ordered LiTa₀.₅Nb₀.₅O₃ (R3) by r2SCAN meta-GGA → volume 10.5 Å³/atom
ScNi₃Si₂ (scandium nickel silicide) (C2/m) by r2SCAN meta-GGA → volume 13.0 Å³/atom
Sn₈Mg₈Sb₁₅S (C2) by HSEsol → volume 33.2 Å³/atom
LaMgGe₂ (lanthanum magnesium germanide) (I4₁/amd) by r2SCAN meta-GGA → volume 22.9 Å³/atom